Formula  Space group  Functional  GH [GPa]  Young's modulus E in the Hill approximation [GPa]  Maximum zone-centre vibrational frequency of the computational cell [cm-1]  Hill-averaged Poisson ratio  Polycrystalline longitudinal sound velocity [km s⁻¹]  Transverse sound velocity vt of the polycrystalline aggregate [km s⁻¹]
ordered Hf0.5Zr0.5Ti2VSi4  #65  PET-OMat-S (machine-learned potential)  47.22  126.5  400.7  0.339  5.981  2.951